Simulation summary

crystal	space group	method	remark	result
Re2NbS3Se3	P3m1	HSE06+D3(BJ)	doubtful: it includes the strain energy of another functional's geometry	E_f -0.54 eV/atom
Sn3Co8Cu4Si	R-3m	DFT (PBEsol)	-	volume per atom 12.0 A^3/atom